Calculated properties

[ωB97M-V/SMD//B3LYP-D4] transition state 2 of the aqueous-phase Zn(OH)(H₂O)₂-SeH + HBr reaction (Zn–Se scission, cluster model of ZnSe), 3 further explicit waters, etchant at 1 mol/L, its parts already together, a path on which the metal first binds the new group; at this point: Zn-Se breaks: Zn-Se Wiberg bond order (bond to the leaving group) = 0.07, intrinsic atomic orbital (IAO) charge on the Zn center = 1.49 e, IAO-derived partial atomic charge on the Se being displaced = -0.84 e
[binary-encounter-Bethe (BEB) theory on G0W0 levels//ωB97X-D3(BJ)] gaseous La(SH)3, name: tris(sulfanyl)lanthanum (remark: not checked against measurements): maximum of the total ionization cross section σ_ion(E) for electron collisions = 19.4 Å², electron ionization (EI) cross-section peak energy = 58 eV
[TASK on r²SCAN geometries] AlAs (F-43m) with Cd on 6.25% of the Al sites (1.4×10²¹ cm⁻³), periodic array of neutral dopants, at the undoped r2SCAN lattice, no spin-orbit coupling (remark: the same calculation in HSE06 missed its lab check; the mass is rough, as the band is strongly mixed): m*h,opt = 0.598 m0, unscreened plasma frequency = 1.77 eV
[rev-vdW-DF2] the reaction Al(N(CH3)2)3Cl* → Al(N(CH3)2)3* + Cl* on Al/Cu-terminated η2-CuAl(001) (axes b < c < a) (remark: this method puts whole depositions too far uphill): energy of reaction with all species adsorbed separately = 0.25 eV
[harmonic transition-state theory on RPBE//rev-vdW-DF2] elementary step Si₃H₈* → SiH₃SiH₂SiH₂* + H* on the Si termination of tetragonal WSi₂(112) at 8.0 nm⁻² Cl precoverage, A = 1.24 nm² (remark: the layer has a lower arrangement that the search missed; the surface itself rearranges; counts from the reactant's rearranged layer; the top may be too high, as its layer is in a higher form than the reactant's; may include a further rebuilding of the surface; any barrier to entering the layer is left out): log10 of the probability of reaction per impinging gas molecule at 300 °C, provided the layer does not block it = -22.4
[transition-state theory on PBEsol with r²SCAN+rVV10's prefactor] bismuth adatom on molybdenum (211) (remark: the same calculation in r2SCAN+rVV10 missed its lab check on barriers): hopping rate per path in the second easiest direction at 25 °C = 7.7e-14 s⁻¹, hopping rate per path in the second easiest direction at 100 °C = 9.2e-09 s⁻¹, hopping rate per path in the second easiest direction at 250 °C = 0.0055 s⁻¹, hopping rate per path in the second easiest direction at 400 °C = 8.9 s⁻¹
[RPBE on rescaled r²SCAN geometries] NiSi in Pnma, Pt-N pair (Pt on Ni's site and N off-centre on a vacant Ni site), MnP type structure, 96-site supercell, 3.44 Å apart, on lattice sites 2.65 Å apart, sharing no host neighbours, N beside 3 Si and 1 Ni (remark: not checked against measurements; may include binding to the vacancy beside N): Eb (positive if bound) = 0.309 eV
[harmonic transition-state theory on r²SCAN+rVV10//rev-vdW-DF2] Co(CH₂CHCH₂)(CO)₃* → Co(CO)₃* + CH₂CHCH₂* on H-precovered, Si-terminated CoSi₂(111) (8.1 H/nm²), A = 1.49 nm² (remark: the same calculation in rev-vdW-DF2 missed its lab check on clean surfaces' barriers; the layer has a lower arrangement that the search missed; a lower path may have been missed; may be too fast, as any rise to the separated fragments isn't counted): log₁₀ of the forward rate constant kf (s⁻¹) at 200 °C = 8.5, log₁₀ of the forward rate constant kf (s⁻¹) at 300 °C = 9.5, log₁₀ of the forward rate constant kf (s⁻¹) at 400 °C = 10.1
[HSE06] ZrO₂:Eu (Pca2₁, 6.25% cation-site substitution, 1.56% of O sites vacant for charge balance), σ = 0, single SQS configuration, Zr₃₀Eu₂O₆₃ (remark: not checked against measurements; 4f levels left out): calculated Eg (counting any defect levels) = 5.15 eV
[PW6B95-D3(BJ)//ωB97X-D3(BJ)] intermediate species in the vapor-phase ligand exchange of NbHCl₄ with BH₃ producing NbH₂Cl₃ and BH₂Cl, 2S+1 = 1, both reactant-side and product-side bonds present (remark: not checked against measurements): enthalpy at 298 K with respect to the infinitely separated reactants = -85.4 kJ/mol
[PBEsol (partly with r²SCAN force constants) + T-matrix and Boltzmann transport] rutile SnO₂ in P4₂/mnm, arsenic substitutional on oxygen (AsO), q = +3, As relaxed into a vacancy–As_i-like complex, phonon–electron scattering omitted, n_def = 1 × 10^20 cm^-3, directional avg. (remark: the same calculation in r2SCAN missed its lab check on dopants that give free carriers; the defect's scattering is probably a little low): lattice thermal conductivity (LTC) at T = 200 K = 22.6 W/(m K), lattice thermal conductivity (LTC) at T = 400 K = 14.3 W/(m K), lattice thermal conductivity (LTC) at T = 600 K = 10.6 W/(m K)
[B3LYP-D4/C-PCM] aqueous SiF3-SiF3, before reaction begins at the bond denoted by the dash: Si–Si(leaving group) distance = 2.329 angstrom
[r²SCAN on HSE06 geometries] hafnon (HfSiO₄), fluorine–aluminum defect pair (FO–AlSi), charge +1, spin 1/2, about C1 symmetry, nucleus: O with 1 Si at 1.63 Å and 2 Hf at 2.13 to 2.27 Å, 2.77 Å from the atom with the most spin (remark: in a test radical the isotropic part was over 25% off the all-electron value): isotropic hyperfine parameter a for ¹⁷O = -6.78 MHz, ¹⁷O anisotropic hfi parameter (A∥ − a)/2 = -8.01 MHz
[PBEsol] α-cristobalite SiO₂(101) surface with 4.9 single silanol groups per nm², band of the Si-O stretch of O bonded to Hf and Si (mixed with the rock of CH3 bonded to C; one mode per cell) at the reacting site after the step O-HfCl3* + iPrOH → O-HfCl2(OiPr)* + HCl (earlier: HfCl4 binds at O-H and loses Cl as HCl), simulation cell of 1.6 nm² (remark: not checked against measurements; another conformer than in r2SCAN+rVV10; the product may have lower forms): out-of-plane IR intensity per cell = 77 km/mol
[LAK on r²SCAN geometries] In-Ga-Zn oxide (amorphous, 5:1:6 metal atomic ratio), O atom (bonded to 4 Zn; 2.83 Å from the defect) at interstitial H (charge -1; as a hydroxyl; nearest metals Zn at 2.3 Å, Zn at 2.4 Å, Zn at 2.5 Å, In at 2.5 Å and Zn at 2.8 Å) (remark: such values missed their lab check; a learned potential made the glass; it may ionize in a larger cell; metals trap two of the electrons, and in HSE06 such forms are almost never as stable as charge +1; the sign means little, as η is near 1): ¹⁷O NMR quadrupolar coupling parameter C_Q = -1.80 MHz
[r²SCAN] nitrogen vacancy near the Al₂SiO₅/GaN(0001) interface, 1.5 Å into the GaN from interface 1, the Ga face, (0001), of GaN against Al2SiO5, at a site bonded to 4 Ga, Fermi level at the VBM of GaN, against N2 molecules (remark: one site in one model; the defect moves or rebonds away from this site; includes a wider rearrangement of the stack; not converged with the cell's size; not checked against measurements): defect formation energy in charge state +3 = -2.30 eV, defect formation energy in charge state +2 = -0.25 eV